Simulation summary

Crystal; Symmetry; Case; Method; Electron affinity χ [eV]
BaMoSbO₆; P312, trigonal; (112̄0) slab, 10.8 Å thick film; r2SCAN+D3(BJ)-ATM; 4.42
orthorhombic LuAlO₃; -; (001) slab, 10.2 Å thick film; LAK; 2.67
RbHgF₂Br; P2₁/m, monoclinic; (010) slab, 9.7 Å thick film; SCAN+rVV10; 3.70
BeZn₃SeTe₃; Cm, monoclinic; (010) slab, 4.1 Å thick film; PBEsol; 2.87